{"formula": "rhombohedral CdPtF6", "sg": "R-3", "xc": "hybrid DFT (HSE06)", "computed least direct gap [eV]": 4.53}
{"formula": "tetragonal CaAlSiF", "sg": "P4/nmm", "xc": "hybrid DFT (HSE06)", "computed least direct gap [eV]": 0.14}
{"formula": "2H-GeH", "xc": "hybrid DFT (HSE06)", "computed least direct gap [eV]": 1.78}
{"formula": "monoclinic Mg5V3O8", "sg": "C2", "xc": "r²SCAN+U", "computed least direct gap [eV]": 2.35}